Computed values

r2SCAN+rVV10 and r2SCAN predicts that AlAgP2Se6 [C2] has an elastic constant (C46) of -1.2 GPa.
DFT-r2SCAN gives VLiRb2O4 [Cmc2_1] an elastic constant (C44) of 9.6 GPa, an elastic constant (C55) of 1.7 GPa and an elastic constant (C66) of 6.4 GPa.
DFT-r2SCAN gives ZnS [P3m1] an elastic constant (C11) of 132 GPa, an elastic constant (C12) of 58.2 GPa, an elastic constant (C13) of 45.4 GPa, an elastic constant (C33) of 147 GPa, an elastic constant (C44) of 30.7 GPa and an elastic constant (C14) of -8.0 GPa.
r2SCAN+rVV10 and r2SCAN gives HgAsP [R3m] an elastic constant (C11) of 100 GPa, an elastic constant (C12) of 22.9 GPa, an elastic constant (C13) of 11.3 GPa, an elastic constant (C33) of 28.7 GPa, an elastic constant (C44) of 4.8 GPa and an elastic constant (C14) of 1.1 GPa.
r2SCAN+U and HSE06 predicts that FeBaSi4O10 [P2_12_12] has an elastic constant (C11) of 106 GPa, an elastic constant (C12) of 22.6 GPa, an elastic constant (C13) of 26.3 GPa, an elastic constant (C22) of 160 GPa, an elastic constant (C23) of 42.5 GPa and an elastic constant (C33) of 81.7 GPa.
DFT-r2SCAN gives ZrY2CaO6 [R3] an elastic constant (C11) of 263 GPa, an elastic constant (C12) of 130 GPa, an elastic constant (C13) of 85.6 GPa, an elastic constant (C33) of 179 GPa, an elastic constant (C44) of 64.7 GPa and an elastic constant (C14) of 8.6 GPa.
DFT-r2SCAN gives AlCuSeS [Cc] an elastic constant (C44) of 48.2 GPa, an elastic constant (C55) of 48.2 GPa, an elastic constant (C66) of 22.6 GPa, an elastic constant (C15) of -0.9 GPa, an elastic constant (C25) of 1.9 GPa and an elastic constant (C35) of 0.3 GPa.
DFT-r2SCAN gives Al2PbO4 [Ama2] an elastic constant (C11) of 143 GPa, an elastic constant (C12) of 48.7 GPa, an elastic constant (C13) of 39.0 GPa, an elastic constant (C22) of 129 GPa, an elastic constant (C23) of 39.7 GPa and an elastic constant (C33) of 142 GPa.
r2SCAN+rVV10 and r2SCAN gives In2ZnSe4 [P-42m] an elastic constant (C11) of 59.7 GPa, an elastic constant (C12) of 34.4 GPa, an elastic constant (C13) of 34.6 GPa, an elastic constant (C33) of 58.2 GPa, an elastic constant (C44) of 31.3 GPa and an elastic constant (C66) of 31.4 GPa.
DFT-r2SCAN gives AlLi3GeO5 [Pna2_1] an elastic constant (C11) of 162 GPa, an elastic constant (C12) of 58.1 GPa, an elastic constant (C13) of 49.9 GPa, an elastic constant (C22) of 137 GPa, an elastic constant (C23) of 49.6 GPa and an elastic constant (C33) of 157 GPa.
r2SCAN+rVV10 and r2SCAN gives GeO [Pmn2_1] an elastic constant (C11) of 161 GPa, an elastic constant (C12) of 9.6 GPa, an elastic constant (C13) of 54.2 GPa, an elastic constant (C22) of 32.0 GPa, an elastic constant (C23) of 5.5 GPa and an elastic constant (C33) of 105 GPa.
r2SCAN+rVV10 and r2SCAN predicts that YKGeS4 [P2_1] has an elastic constant (C46) of 0.4 GPa.
r2SCAN+rVV10 and r2SCAN gives Sr4OCl6 [P6_3mc] an elastic constant (C11) of 69.1 GPa, an elastic constant (C12) of 34.2 GPa, an elastic constant (C13) of 27.6 GPa, an elastic constant (C33) of 60.5 GPa and an elastic constant (C44) of 15.5 GPa.
r2SCAN+U and HSE06 gives Sr2V3O9 [Cc] an elastic constant (C46) of -8.2 GPa.
r2SCAN and HSE06 gives IrCuSrO6 [C2] an elastic constant (C44) of 27.6 GPa, an elastic constant (C55) of 38.0 GPa, an elastic constant (C66) of 33.9 GPa, an elastic constant (C15) of 13.0 GPa, an elastic constant (C25) of -20.6 GPa and an elastic constant (C35) of 2.1 GPa.
DFT-r2SCAN gives alpha-BiB3O6 an elastic constant (C11) of 214 GPa, an elastic constant (C12) of 67.8 GPa, an elastic constant (C13) of 66.1 GPa, an elastic constant (C22) of 46.3 GPa, an elastic constant (C23) of 10.4 GPa and an elastic constant (C33) of 131 GPa.
DFT-r2SCAN predicts that CaTeO3 [P2_1] has an elastic constant (C46) of -2.1 GPa.
r2SCAN+U and HSE06 gives MgMnTi2O6 [R3] an elastic constant (C11) of 333 GPa, an elastic constant (C12) of 152 GPa, an elastic constant (C13) of 96.9 GPa, an elastic constant (C33) of 261 GPa, an elastic constant (C44) of 71.2 GPa and an elastic constant (C14) of 14.4 GPa.
DFT-r2SCAN gives In2Ag2GeS6 [Cc] an elastic constant (C11) of 67.0 GPa, an elastic constant (C12) of 28.9 GPa, an elastic constant (C13) of 20.5 GPa, an elastic constant (C22) of 52.1 GPa, an elastic constant (C23) of 25.8 GPa and an elastic constant (C33) of 62.4 GPa.
DFT-r2SCAN gives SrB2Se4 [Cc] an elastic constant (C44) of 25.2 GPa, an elastic constant (C55) of 18.6 GPa, an elastic constant (C66) of 13.0 GPa, an elastic constant (C15) of -3.0 GPa, an elastic constant (C25) of -2.1 GPa and an elastic constant (C35) of -17.6 GPa.
r2SCAN+rVV10 and r2SCAN predicts that CdMgSe2 [Pmc2_1] has an elastic constant (C44) of 13.4 GPa, an elastic constant (C55) of 13.4 GPa and an elastic constant (C66) of 14.5 GPa.
r2SCAN+rVV10 and r2SCAN predicts that CdMgTe2 [Pmc2_1] has an elastic constant (C44) of 10.8 GPa, an elastic constant (C55) of 10.9 GPa and an elastic constant (C66) of 12.3 GPa.
r2SCAN+rVV10 and r2SCAN gives Al2Bi2Ag2S3Cl8 [P-62c] an elastic constant (C11) of 44.8 GPa, an elastic constant (C12) of 30.4 GPa, an elastic constant (C13) of 9.5 GPa, an elastic constant (C33) of 39.0 GPa and an elastic constant (C44) of 7.2 GPa.
r2SCAN+rVV10 and r2SCAN predicts that Sn2ZnMgAs4 [I-4] has an elastic constant (C16) of -0.8 GPa.
DFT-r2SCAN predicts that Ga3LaCaOS6 [P2_1] has an elastic constant (C46) of 0.5 GPa.
r2SCAN and HSE06 predicts that VCsP2S7 [C2] has an elastic constant (C44) of 2.5 GPa, an elastic constant (C55) of 7.4 GPa, an elastic constant (C66) of 18.9 GPa, an elastic constant (C15) of 0.5 GPa, an elastic constant (C25) of -3.0 GPa and an elastic constant (C35) of 0.5 GPa.
r2SCAN+rVV10 and r2SCAN predicts that CaSr2P2 [Cmc2_1] has an elastic constant (C44) of 24.6 GPa, an elastic constant (C55) of 29.3 GPa and an elastic constant (C66) of 26.2 GPa.
r2SCAN+rVV10 and r2SCAN gives MgZnTe2 [Pmn21] an elastic constant (C44) of 15.1 GPa, an elastic constant (C55) of 14.6 GPa and an elastic constant (C66) of 15.7 GPa.
r2SCAN+U and HSE06 gives NiMnP2O7 [C2] an elastic constant (C46) of 1.0 GPa.
DFT-r2SCAN gives MgCu2SiSe2S2 [Fmm2] an elastic constant (C11) of 123 GPa, an elastic constant (C12) of 43.3 GPa, an elastic constant (C13) of 62.6 GPa, an elastic constant (C22) of 124 GPa, an elastic constant (C23) of 56.0 GPa and an elastic constant (C33) of 91.5 GPa.
r2SCAN+U and HSE06 predicts that InMnTeO6 [Pc] has an elastic constant (C46) of -20.8 GPa.
r2SCAN+U and HSE06 gives MnScF7 [P21] an elastic constant (C44) of 46.6 GPa, an elastic constant (C55) of 17.9 GPa, an elastic constant (C66) of 91.8 GPa, an elastic constant (C15) of 8.6 GPa, an elastic constant (C25) of 1.7 GPa and an elastic constant (C35) of 11.4 GPa.